Calculated properties

Within PET-OMAD-S (machine-learned potential), Au4Ag in C2/m (+1.5% uniaxial strain along [010], other dimensions held) is found to have an E(ε) − E(0) of 2.182 meV/atom and an axial stress under uniaxial loading (tensile positive) of 2.692 GPa. cobalt monoaluminide in P2₁3, cubic was studied in PBE, where its softest optical mode frequency at q = 0 (negative if unstable) equals 138.1 cm^-1.